Simulation summary

rev-vdW-DF2 predicts that ZrCp2 adsorbed on Al-terminated D023-ZrAl3(110) (remark: this method missed its lab check) has a formation energy (against Zr(s), CH4(g) and H2(g)) of 8.76 eV. rev-vdW-DF2 gives OH adsorbed on Mo(110) already carrying 4.5 N(CH3)2 adsorbates per square nanometre (cell cross-section 1.12 nm^2) a shortest bond from adsorbate O to surface Mo of 2.14 Å and a O-H bond length within the adsorbate of 0.98 Å. r²SCAN on HSE06 geometries predicts that Si on B's site next to a vacancy of N in BN (F-43m) (charge +1, spin 1/2, about Cs symmetry, nucleus: B with 4 N at 1.55 to 1.56 Å, 2.47 Å from the atom with the most spin, mean of 2 alike) has a quadrupole coupling eQVzz/h of ¹¹B of -0.16 MHz and a net spin on the atom (in its Voronoi cell) of 0.014 electrons. rev-vdW-DF2 predicts that the elementary step Si3H8* → SiH3SiH2SiH2* + H* on the Si-terminated (10-12) surface of TaSi2 at a preadsorbed Si coverage of 11.8 nm⁻² (cell cross-section 1.53 nm^2) has a Si-H distance in the transition state (breaking bond) of 1.70 Å, a magnitude of the transition state's imaginary frequency (rigid slab) of 275 cm-1, a net Bader charge on the adsorbate in the transition state of -0.21 e and a zero-point correction to the forward barrier of -0.08 eV. PBEsol on HSE06 geometries predicts that Tc(Si) in α-quartz SiO2 (P3221) (charge +1, spin 1, about C2 symmetry, nucleus: Si with 4 O at 1.59 to 1.67 Å, 3.21 Å from the atom with the most spin, mean of 2 alike) has a net spin on the atom (in its Voronoi cell) of 0.010 electrons. r2SCAN meta-GGA gives an In atom (with a share of the trapped electrons; neighbours O at 2.19, 2.32, 2.33 and 2.62 Å; nearest metal In at 2.94 Å; 1.34 Å from the defect) at an O vacancy (charge 0; the missing O was bonded to 2 In and 1 Ga; nearest metals In at 1.3 Å, In at 1.9 Å, Ga at 2.6 Å, Zn at 3.1 Å and In at 3.9 Å) in amorphous In-Ga-Zn oxide (In:Ga:Zn = 4:1:1) (remark: not checked against measurements; a learned potential made the glass; with the core hole its sign may differ) an initial-state In 1s binding-energy shift (relative to its element's mean in the defect-free film) of 0.65 eV and an initial-state In 1s binding-energy shift (relative to the same atom without the defect) of 0.49 eV. PBEsol ΔSCF on r²SCAN+rVV10 geometries predicts that a surface Cu atom (bonded to 9 Cu, and to C of the adsorbate; 0.1 Å above the adsorbate-free surface's top heavy atom; one of 3 alike) beside the adsorbed product of the step W(CO)6 → W(CO)5* + CO* on bare Cu(111) slab (coverage = 1.14/nm2) (remark: its lab check passed, but had no case like this; the product may have lower forms) has a core-level Cu 2p3/2 binding energy (from the Fermi level, calibrated to one measured line) of 933.00 eV and a core-level Cu 2p3/2 binding-energy shift (relative to the substrate's own line) of 0.19 eV. RPBE on r²SCAN geometries gives dissolved Sb in Pd2Si (P-62m) (rich limits from the elemental reference phases or the onset of spontaneous vacancy formation, neglecting secondary compound phases) (remark: not checked against measurements; a lower, disordered structure isn't counted; this route is in doubt) an equilibrium activation energy of diffusion as an interstitial, from its most stable site (Pd-rich) of 5.06 eV and an equilibrium activation energy of diffusion as an interstitial, from its most stable site (Si-rich) of 3.10 eV. harmonic transition-state theory on rev-vdW-DF2 predicts that the formation of 2 NH2* from N2H4* on Rh(211) with acac preadsorbed at an areal density of 1.7 nm⁻² (1.78 nm² cell, acac: acetylacetonate) (remark: this method missed its lab check on clean surfaces' barriers) has a log10 of the forward rate constant in s⁻¹ (200 °C) of 9.9, a log10 of the forward rate constant in s⁻¹ (300 °C) of 10.7, a log10 of the forward rate constant in s⁻¹ (400 °C) of 11.2 and a log10 of the backward rate constant in s⁻¹ (300 °C, per site at unit coverages) of -7.6. r²SCAN+rVV10 gives SiH3[N(CH3)2] adsorbed on clean NiO(100) (non-dissociative adsorption, θ = 0.73 nm⁻²) (remark: not checked against measurements; no Hubbard U) an adsorption energy (negative if bound) of -1.96 eV. TASK on r²SCAN+rVV10 geometries predicts that an MFM capacitor at 0 V (ferroelectric: tetragonal P4mm PbTiO3 (001), both electrodes: Al (001)) (16 cation planes thick, ending in TiO2 below and PbO above, fcc Al strained to fit the film, abrupt single-domain model, at the top electrode) (remark: the same calculation in r2SCAN+rVV10 missed its lab check; carriers spilled into the film in r2SCAN+rVV10, so barriers and fields reflect a pinned band edge, not the interface; an electrode reconstructed; sensitive to the k-mesh; includes any change in the interface's bonding) has a change in the electron barrier on polarization switching (pointing away from the electrode minus toward it) of -0.06 eV. r²SCAN+rVV10 predicts that the ligand transfer F* + SnCl4 → Cl* + SnFCl3, which hands Cl to a top Zr atom (originally bonded to 5 F and 3 O) on fluorinated monoclinic ZrO2(-111), with 18.0 F per nm² (1.33 nm² cell) (remark: the saddle may be that of another motion; the starting site has a lower form; the surface is metastable, as it has a lower form) has a zero-point correction to the activation barrier (from the adsorbed state) of 0.00 eV and a zero-point correction to the transition-state energy (relative to the separated reactants) of 0.02 eV. r²SCAN on HSE06 geometries gives the Si(Hf)–Sn(Hf) pair in baddeleyite-type HfO2 (charge -1, spin 1/2, about C1 symmetry, nucleus: O with 3 Hf at 2.14 to 2.27 Å and 1 Sn at 2.33 Å, 2.33 Å from the atom with the most spin) (remark: this charge is never the stable one; in a test radical the isotropic part was over 25% off the all-electron value) an isotropic ¹⁷O hyperfine coupling a of -74.2 MHz and an axial ¹⁷O hyperfine coupling b (A∥ = a + 2b) of -13.6 MHz. HSE06 ΔSCF gives a C atom (bonded to 1 N at 1.54 Å and 3 Si at 1.92 to 2.08 Å; bonded to the added N; 1.3 Å into the 4H-SiC from the interface at the Si face (0001) of 4H-SiC) at a Si dangling bond (backed by three C) with N in place of the Si (charge +1; spin moment 1 μB; 1.2 Å into the 4H-SiC from the interface at the Si face (0001) of 4H-SiC) in a stack of SiO2 on the {0001} faces of 4H-SiC (remark: atoms' shifts narrowly missed their lab check; one small model of the interface; the mean of any spin-split line) a core-level C 1s binding-energy shift (relative to the same atom without the defect) of 2.33 eV. HSE06 on r²SCAN geometries predicts that an O atom (bonded to 3 In and 1 Ga; 3.83 Å from the defect) at interstitial H (charge +1; as a hydroxyl; nearest metals Ga at 2.4 Å, Ga at 2.4 Å, Ga at 2.4 Å, In at 2.8 Å and In at 2.9 Å) in a-In-Ga-O (cation ratio In:Ga = 2:1) (remark: such values missed their lab check; a learned potential made the glass) has a quadrupole coupling C_Q of ¹⁷O of 3.27 MHz. HSE06 ΔSCF on r²SCAN+rVV10 geometries predicts that a Hf atom (in Cl5H5HfN3Si2; bonded to 3 N, and to 4 N of the surface) of the adsorbed product of the step Hf-N-H* + Si2Cl6 → Hf-N-Si(SiCl3)Cl2* + HCl (earlier: HfCl4 binds at N-H and loses Cl as HCl, then NH3 replaces the grafted group's Cl with NH2, releasing HCl (three times); SiCl3 = trichlorosilyl) on (0001)-oriented β-Si3N4 with surface concentrations of 6.0 × 10¹⁴ NH2/cm² and 6.0 × 10¹⁴ NH/cm² (coverage = 0.67/nm2) (remark: its lab check passed, but had no case like this; its calibration, in a metal, may not carry over; the product may have lower forms; less sure for a transition metal in a compound) has a core-level Hf 4f7/2 binding energy (from the vacuum level of the adsorbate-free surface, calibrated to one measured line) of 19.39 eV. RPBE//rev-vdW-DF2 gives CH/Ir(100) (cell cross-section 1.19 nm^2) (remark: the surface itself rearranges; a forced packing, past saturation) a mean formation energy per adsorbate (14.3 per nm², against CH4(g) and H2(g)) of 1.75 eV. GGA-PBEsol predicts that polar orthorhombic ZrO2 (space group Pca2_1) with 6.25% of the cations replaced by La and 3.12% of the anions replaced by H (cell relaxed to zero stress, single Zr30La2O62H2 SQS, all units switched together through Pbcm, oxygen penetrating the cation planes) (remark: the same calculation in r2SCAN+rVV10 missed its lab check; real films switch at far lower fields) has an intrinsic coercive field from the path's steepest slope (forward) of 14.2 MV/cm and an intrinsic coercive field from the path's steepest slope (backward) of 14.2 MV/cm. LAK on r²SCAN geometries predicts that an O atom (neighbours Zn at 1.94 Å (which has 3 O), Zn at 1.96 Å (4 O), Zn at 2.01 Å (4 O), Zn at 2.03 Å (4 O); 2.75 Å from the defect) at an O vacancy holding one H (charge -1; as H on metal; the missing O was bonded to 5 Zn; nearest metals Zn at 2.0 Å, Zn at 2.0 Å, Zn at 2.2 Å, Zn at 2.4 Å and Zn at 2.5 Å) in a-Ga-Zn-O (cation ratio Ga:Zn = 1:5) (remark: such values missed their lab check; a learned potential made the glass; it may ionize in a larger cell; metals trap two of the electrons, and in HSE06 such forms are almost never as stable as charge +1) has a quadrupole coupling C_Q of ¹⁷O of -3.07 MHz and a field-gradient asymmetry η of 0.51. LAK on r²SCAN geometries predicts that an In atom (bonded to 4 O and 1 H; to 4 O without the defect; 2.02 Å from the defect) at interstitial H (charge -1; as H on metal; nearest metals Ga at 1.6 Å, In at 2.0 Å, In at 3.3 Å, Ga at 3.4 Å and Ga at 3.5 Å) in a-In-Ga-O (cation ratio In:Ga = 1:5) (remark: such values missed their lab check, which had only other elements; a learned potential made the glass; usually not the lowest form at this charge) has a quadrupole coupling C_Q of ¹¹⁵In of -281 MHz. r²SCAN+rVV10 predicts that the reaction Hf-O + H2 → Hf-H + H-O of one molecule with one Hf-O bond in non-crystalline HfAl2O5 (for one 2.09 Å bond chosen for a low-energy transition state, attacked Hf bonded to 6 O, leaving O bonded to 2 Al and 1 Hf at 99° and 111° to that bond) (remark: not checked against measurements; a learned potential made the glass; the search is unsure in glasses with a metal) has an energy of the molecule beside the bond before it reacts (relative to the free gas and the empty glass) of 0.77 eV. HSE06 hybrid DFT gives Zn on Si's site in zinc-blende SiGe (F-43m) (an ordered alloy, net spin 2 μB at charge 0 and 1 μB at charge -1) (remark: the spin is unsure; depends on the cell's size) a mass-weighted displacement ΔQ between the charge states (0/-1) of 1.32 amu^½ Å and a largest displacement of an atom between the charge states (0/-1) of 0.06 Å. PBEsol on HSE06 geometries predicts that the complex formed by a substitutional Ge impurity at the Si site and a substitutional vanadium impurity at the Si site in 4H-SiC (4H polytype, charge 0, spin 1/2, on the hexagonal site of Si and the quasi-cubic site of Si, about Cs symmetry, nucleus: Si with 4 C at 1.87 to 1.89 Å, 3.05 Å from the atom with the most spin, mean of 2 alike) has a net spin on the atom (in its Voronoi cell) of 0.009 electrons. HSE06 on r²SCAN geometries gives an O atom (bonded to 3 In; 2.98 Å from the defect) at interstitial H (charge -1; as H on metal; nearest metals Zn at 1.7 Å, In at 2.0 Å, Zn at 2.5 Å, In at 3.1 Å and In at 3.3 Å) in amorphous In-Zn oxide (In:Zn = 2:1) (remark: such values missed their lab check; a learned potential made the glass; usually not the lowest form at this charge; includes a lasting rearrangement of the glass) a quadrupole coupling C_Q of ¹⁷O of 3.90 MHz.